Calculated properties

An O atom (bonded to 2 In, 1 Ga and 1 Zn; 2.52 Å from the defect) at an O vacancy holding one H (charge -1; as H on metal; the missing O was bonded to 1 In and 2 Ga; nearest metals In at 1.7 Å, Ga at 1.9 Å, Ga at 1.9 Å, Ga at 3.2 Å and Ga at 3.6 Å) in In-Ga-Zn oxide (amorphous, 1:4:1 metal atomic ratio) was studied in r2SCAN (remark: not checked against measurements; a learned potential made the glass; metals trap two of the electrons, and in HSE06 such forms are almost never as stable as charge +1; without the cell's charged background, about 0.2 eV higher per unit of positive charge; with the core hole its sign may differ), where its O 1s XPS binding energy shift (initial-state approximation) referenced to the mean of all O sites in the defect-free film equals -0.22 eV and its initial-state ΔBE(O 1s) vs. the same atom without the defect equals -0.06 eV.